{"compound": "RbLi₂CeBr₆", "space_group": "#148", "method": "r2SCAN+U", "electron density of states mass [m_e]": 28, "effective density of conduction states at 300 K [per cm³]": 3.6e+21, "distance to the next conduction band of its spin [eV]": 0.00, "distance to the conduction bottom of the other spin [eV]": 0.85, "hole density of states mass [m_e]": 22, "effective density of valence states at 300 K [per cm³]": 2.7e+21}
{"compound": "Ag₆Cu₃F₁₄", "space_group": "#1", "method": "r2SCAN+U", "magnetisation [T]": 0.19, "spin polarisation at Fermi level [%]": -100}
{"compound": "SrSc2Ni9", "space_group": "R-3m", "method": "r²SCAN", "mean Bader basin volume (Sr) [Å³]": 15.4, "mean Bader basin volume (Sc) [Å³]": 10.8, "mean Bader basin volume (Ni) [Å³]": 14.1}
{"compound": "VRuRhGa", "space_group": "#99", "method": "r²SCAN", "volume [Å³ per atom]": 13.5}
{"compound": "Y₂PtN₂", "space_group": "#139", "method": "r²SCAN", "electrons per atom (filled shells, Y 4d)": 1.6, "band centre from the Fermi level (filled shells, Y 4d) [eV]": -3.16, "electrons per atom (filled shells, Pt 5d)": 8.8, "band centre from the Fermi level (filled shells, Pt 5d) [eV]": -3.14, "electrons per atom (filled shells, N 2p)": 4.2, "band centre from the Fermi level (filled shells, N 2p) [eV]": -3.19}
{"compound": "GdMnB₄", "space_group": "#55", "method": "r²SCAN", "unscreened plasma energy of free electrons [eV]": 2.24, "least unscreened plasma energy over polarisations [eV]": 1.95, "lowest plasmon [eV]": 19.15, "sunlight absorbed by an opaque piece [%]": 52, "daylight through a 10 nm film [%]": 29, "width of hyperbolic range [eV]": 0.00}
{"compound": "RbAuCl₂", "space_group": "#166", "method": "r2SCAN+rVV10", "electrons per atom (filled shells, Rb 4p)": 6.0, "band centre from the valence band top (filled shells, Rb 4p) [eV]": -9.14, "electrons per atom (filled shells, Au 5d)": 9.6, "band centre from the valence band top (filled shells, Au 5d) [eV]": -1.33, "electrons per atom (filled shells, Cl 3p)": 5.6, "band centre from the valence band top (filled shells, Cl 3p) [eV]": -2.12}
{"compound": "K₂FeSe₂", "space_group": "#72", "method": "r2SCAN+rVV10", "hole mass (along c) [m_e]": 8.1}
{"compound": "Ba₄InGe", "space_group": "#2", "method": "r²SCAN", "formation energy [eV per atom]": -0.49}
{"compound": "Sr4Mg3Al", "space_group": "P4/mmm", "method": "r²SCAN", "bulk modulus [GPa]": 23}
{"compound": "AgCuCd₂F₈", "space_group": "#2", "method": "r2SCAN+U", "mean Bader basin volume (Ag) [Å³]": 14.9, "mean Bader basin volume (Cu) [Å³]": 10.1, "mean Bader basin volume (Cd) [Å³]": 13.7, "mean Bader basin volume (F) [Å³]": 12.8}
{"compound": "Pd₂VSe₆", "space_group": "#12", "method": "r2SCAN+SOC", "magnetic anisotropy constant [MJ/m³]": 0.30, "magnetic anisotropy energy [meV per magnetic atom]": 0.35, "spin magnetisation [T]": 0.10}
{"compound": "BaCu₂In₅", "space_group": "#71", "method": "r²SCAN", "width of hyperbolic range [eV]": 0.00, "mean interband ε2 from 800 to 2500 nm": 48}
{"compound": "Ba₂Pt₆CuSi", "space_group": "#166", "method": "r²SCAN", "width of hyperbolic range [eV]": 0.00, "mean interband ε2 from 800 to 2500 nm": 32}
{"compound": "HfTi₆Mn₂", "space_group": "#12", "method": "r²SCAN", "net magnetic moment [μB per atom]": 0.00}
{"compound": "Ba₃YPtRuO₉", "space_group": "#12", "method": "r²SCAN", "field gradient Vzz (Ru) [×10²¹ V/m²]": -0.56, "field gradient's asymmetry (Ru)": 0.48, "quadrupole coupling size (Ru) [MHz]": 6.20, "highest NQR line (Ru) [MHz]": 1.79}
{"compound": "C24H32Br6N4Pb", "space_group": "P-1", "method": "r2SCAN+rVV10", "calculated band gap [eV]": 2.94}
{"compound": "KCrW₂O₈", "space_group": "#164", "method": "r2SCAN+U", "electron mass (in the ab plane) [m_e]": 2.1}
{"compound": "K3AgU3S8", "space_group": "R-3m", "method": "r2SCAN+rVV10 shifted to the HSE06 gap", "refractive index at 589 nm (across c)": 3.40, "refractive index at 589 nm (along c)": 2.14}
{"compound": "Bi₄(Te₂O₁₀)(IO₃)₂Cl₂", "space_group": "#9", "method": "r²SCAN", "electrons per atom (filled shells, Te 5p)": 1.2, "band centre from the valence band top (filled shells, Te 5p) [eV]": -5.45, "electrons per atom (filled shells, I 5p)": 2.3, "band centre from the valence band top (filled shells, I 5p) [eV]": -5.01, "electrons per atom (filled shells, Cl 3p)": 5.5, "band centre from the valence band top (filled shells, Cl 3p) [eV]": -1.23}
{"compound": "K2Fe(CO3)2", "space_group": "C2/m", "method": "r2SCAN+U", "volume [Å³ per atom]": 12.2}
{"compound": "FrLaS2", "space_group": "P63/mmc", "method": "r2SCAN+rVV10 shifted to the HSE06 gap", "refractive index at long wavelengths": 2.17, "electronic permittivity": 4.69, "refractive index at 589 nm": 2.27, "birefringence at long wavelengths": 0.061, "birefringence at 589 nm": 0.071, "Abbe number": 15}
{"compound": "Sr2PtGa", "space_group": "P21/m", "method": "r²SCAN", "electrons per atom (filled shells, Pt 5d)": 9.3, "band centre from the Fermi level (filled shells, Pt 5d) [eV]": -3.10, "electrons per atom (filled shells, Ga 4s)": 1.6, "band centre from the Fermi level (filled shells, Ga 4s) [eV]": -6.22, "electrons per atom (filled shells, Ga 4p)": 2.9, "band centre from the Fermi level (filled shells, Ga 4p) [eV]": -1.95}
{"compound": "Zr₅SiSb₃", "space_group": "#193", "method": "r²SCAN", "shear modulus [GPa]": 74.5, "Young's modulus [GPa]": 186, "Poisson ratio": 0.25, "density [g/cm³]": 7.47, "hydrostatic bulk modulus [GPa]": 122, "universal anisotropy index": 0.02}
{"compound": "C₁₀H₁₀ClNO", "space_group": "#4", "method": "r2SCAN+rVV10", "formation energy [eV per atom]": -0.18}
{"compound": "CaEu2TeO6", "space_group": "R-3", "method": "r2SCAN shifted to the HSE06 gap", "calculated onset above band gap [eV]": 0.14, "onset of direct absorption at 10 per μm [eV]": 2.25, "direct absorption at 589 nm [per μm]": 1.8, "efficiency of an ideal solar cell 0.5 μm thick by direct absorption [%]": 18.7}
{"compound": "LaYIn", "space_group": "I4mm", "method": "r²SCAN", "width of hyperbolic range [eV]": 0.00, "mean interband ε2 from 800 to 2500 nm": 34}
{"compound": "Sm3Ru", "space_group": "Pnma", "method": "r²SCAN", "colour CIELAB (L*)": 79, "colour CIELAB (a*)": -1, "colour CIELAB (b*)": -2, "colour CIELAB (C*)": 3}
{"compound": "K₄Mo₂O₆S₂·3H₂O", "space_group": "#15", "method": "r²SCAN", "formation energy [eV per atom]": -1.63}
{"compound": "SnSbO₄", "space_group": "#109", "method": "r²SCAN", "states at the Fermi level [per eV per atom]": 0.10}
{"compound": "WNi₉Ge₂", "space_group": "#123", "method": "r²SCAN", "states at the Fermi level per eV per atom of its element (W 5d)": 1.82, "states at the Fermi level per eV per atom of its element (Ni 3d)": 0.70, "states at the Fermi level per eV per atom of its element (Ge 4s)": 0.013, "states at the Fermi level per eV per atom of its element (Ge 4p)": 0.48}
{"compound": "(NH₄)₂NaInF₆", "space_group": "#225", "method": "r²SCAN", "electrons per atom (filled shells, H 1s)": 0.4, "band centre from the valence band top (filled shells, H 1s) [eV]": -5.69, "electrons per atom (filled shells, F 2p)": 5.7, "band centre from the valence band top (filled shells, F 2p) [eV]": -0.74}